First-principles data

Task: estimate the DFT-HSE06 result for the (100) surface of EuHBr (P4/nmm) (8.1 Å film).
Answer: magnetization M 2.3 μB per atom

Q: What does DFT-HSE06 give for a (110) slab of Ba₂LaAu (P4mm) (13.8 Å film)?
A: The work function Φ is 2.3 eV.

Q: What does rVV10 give for Ru substituting for Nb (site 2 of 2) in NbSe2 (P63/mmc) (1 in 16)?
A: The ΔE_sub is 1.0 eV.

Task: estimate the DFT-r2SCAN result for a neutral cobalt antisite on the tungsten site in W₂CoPt (I4/mmm) (36-atom cell, from the pure elements).
Answer: energy of formation -0.5 eV

Q: What does PBEsol+DMFT give for a (110) slab of Mn₂As₂O₇ (C2/m) (10.4 Å film) (remark: not the ground state)?
A: The largest persistent d-electron local moment in the paramagnet is 4.872 Bohr magnetons and the maximum equal-time d-shell moment is 4.885 Bohr magnetons.

Q: What does HSE06@PBE give for a slab cut parallel to the (110) plane of ZrO₂ (about 7 Å thick)?
A: The computed E_gap is 5.2 eV.

Q: What does DFT-r2SCAN give for a neutral nickel antisite on the magnesium site in MgNi₄As₂ (P4₂/mnm) (28-atom cell, from the pure elements)?
A: The energy of formation is 1.0 eV.

Q: What does DFT-r2SCAN give for Sc2Ni3Zn (P63/mmc)?
A: The computed E_gap is 0.0 eV.

Task: estimate the r2SCAN+SOC result for a (100) slab of SrSnS₂F (P4/nmm) (5.8 Å film).
Answer: surface formation energy 0.6 J/m^2

Task: estimate the SOGGA result for Sr₂SnGe₂ (P4/mbm).
Answer: mean density of states in a window of roughly ±0.4 eV centred on EF 0.470 states/eV per atom

Task: estimate the DFT-HSE06 result for Hf5Ti3Mo6 (Pm).
Answer: mean density of states in a window of roughly ±0.4 eV centred on EF 0.889 states/eV per atom

Q: What does HSEsol+SOC give for the (010) surface of PbSn5Se6 (C2/m) (6.3 Å film) (remark: doubtful: it includes the strain energy of another functional's geometry)?
A: The surface formation energy is 0.6 J/m^2.

Q: What does DFT-PBEsol give for Mg4IrPtIn2 (P-6m2) (remark: without LO-TO splitting)?
A: The highest Γ-point phonon frequency is 308 cm^-1.

Task: estimate the r2SCAN+D3(BJ) result for antimony incorporated on the sulfur sublattice (site 6 of 6) in TaWS₃Se (Pm) (1 in 12).
Answer: unit-cell edge length a 5.689 Å, b lattice parameter 3.266 Å, unit-cell parameter c 12.63 Å, average distance from the impurity site to the 3 nearest atoms 2.863 Å and relative change in mean atomic volume 1.331 %

In the lab, Mn2VAl (Fm-3m) shows a saturation moment per atom of 0.455 μB (L2_1).
Q: What does WC give for Heusler Mn₂VAl (remark: doubtful)?
A: The magnetization M is 0.5 μB per atom.

Q: What does DFT-r2SCAN give for lanthanum incorporated on the yttrium sublattice in Mg₃Y₃CuSi₂ (P6̄2m) (1 in 9)?
A: The ΔE_sub is 0.3 eV.

Q: What does SOGGA11 give for Ge substituting for Si in Pt2ZnSi2 (C2/m) (25% Ge)?
A: The mean density of states in a window of roughly ±0.4 eV centred on EF is 0.276 states/eV per atom.

Q: What does r2SCAN+rVV10+SOC give for ScPd₅S (P4/mmm)?
A: The mean density of states in a window of roughly ±0.4 eV centred on EF is 0.395 states/eV per atom.

Q: What does DD-r2SCANH give for As substituting for S (site 1 of 6) in Hf2S3Se (P3m1) (4.17% As) (remark: doubtful)?
A: The net magnetic moment of the simulation cell (spin only) is 0.000 Bohr magnetons and the largest local magnetic moment (spin contribution) is 0.000 Bohr magnetons.

Task: estimate the DFT-PBEsol result for a neutral Te vacancy in La3Bi2Te (P-3m1) (24-atom cell, from the pure elements).
Answer: energy of formation 4.3 eV

Q: What does DFT-r2SCAN give for Pt substituting for Ir in Ir3Sn7 (Im-3m) (1 in 12)?
A: The unit-cell edge length a is 9.452 Å, the average distance from the impurity site to the 9 nearest atoms is 2.842 Å and the relative change in mean atomic volume is 0.709 %.

Q: What does DFT-HSE06 give for a (010) slab of NbV₂W₃Mo₆ (Cmmm) (14.0 Å film)?
A: The computed E_gap is 0.0 eV.

Task: estimate the DFT-PBEsol result for Mg₂CrFeAl₂O₈ (Imm2) (remark: not the ground state).
Answer: formation energy referenced to the Imma phases of MgFeAlO₄ and MgCrAlO₄ 0.091 meV atom⁻¹, Hill-averaged Poisson ratio 0.340, polycrystalline P-wave velocity 8.202 km/s, polycrystalline shear wave velocity 4.035 km/s and Debye temperature from elastic constants 629.0 K

Q: What does PBEsol+SOC give for Cd substituting for Al in Al2MnWO8 (Cmmm) (1 in 4)?
A: The net magnetic moment of the simulation cell (spin only) is 4.997 Bohr magnetons, the largest local magnetic moment (spin contribution) is 2.615 Bohr magnetons and the largest orbital moment magnitude on any atom is 0.019 Bohr magnetons.

Task: estimate the DFT-r2SCAN result for Mg₂Zn₂SiGeO₈ (Cm).
Answer: formation energy referenced to the Cm phases of MgZnSiO₄ and MgZnGeO₄ 0.809 meV atom⁻¹

Task: estimate the r2SCAN+D3(BJ)-ATM result for ThCd₂ (P6/mmm) (remark: doubtful).
Answer: mean density of states in a window of roughly ±0.2 eV centred on EF 0.792 states/eV per atom and avg. Fermi velocity vF 4.574 10⁵ m/s

Q: What does LDA+U give for a (112̄0) slab of KUF₆ (R3̄) (11.5 Å film)?
A: The largest local magnetic moment (spin contribution) is 0.834 Bohr magnetons.

Task: estimate the r2SCAN+D3(BJ) result for a neutral missing oxygen atom in SrRuTeO₆ (P312) (27-atom cell).
Answer: net magnetic moment of the simulation cell (spin only) 6 Bohr magnetons and largest local magnetic moment (spin contribution) 1.258 Bohr magnetons

Task: estimate the EAM (force field) result for CoNi₂Cu₅ (R3m).
Answer: elastic constant C44 52.19 GPa, Hill-averaged Poisson ratio 0.305, polycrystalline P-wave velocity 4.987 km/s, polycrystalline shear wave velocity 2.642 km/s and Debye temperature from elastic constants 389.5 K

Task: estimate the DFT-HSE06 result for a (100) slab of stannite Cu₂CdSiTe₄ (I4̄2m) (9.1 Å film) (remark: doubtful: the cells may differ in a second way, such as a distortion that only some of them made, so their differences needn't come from the stated change).
Answer: IP 5.5 eV

Task: estimate the DFT-r2SCAN result for a neutral interstitial hydrogen atom in Ca₃Mg₂Ga₄ (C2/m) (27-atom cell).
Answer: mean density of states in a window of roughly ±0.4 eV centred on EF 0.419 states/eV per atom

Task: estimate the DFT-PBEsol result for DyBiV₂O₈ (I4̄m2).
Answer: magnetization M 0.4 μB per atom